| crystal | symmetry | system | method | remark | result |
|---|---|---|---|---|---|
| ZnGeN₂ | P3m1, trigonal | Bi on the Zn site (Bi_Zn), Bi doping level: 11.1% | r²SCAN | - | cell length a 3.206 Å; c-axis length 5.438 Å; average nearest-neighbor distance at the 4-coordinate dopant site 2.273 Å; relative change in mean atomic volume 4.552 % |
| TaSiC2 | P63mc | neutral F interstitial, 32-atom cell, from the pure elements | r2SCAN+rVV10 | doubtful: it includes the strain energy of another functional's geometry | formation enthalpy -2.22 eV |
| L12 Ni₃Fe | - | (111) face, 6.0 Å thick film | PW91 | - | net spin moment 1.21 μB per atom |
| HfTi7N4 | Amm2 | neutral N vacancy (site 1 of 3), 24-atom cell | r²SCAN | - | average outward relaxation of the first-neighbor shell around the defect 0.031 Å; maximum host-atom displacement 0.058 Å |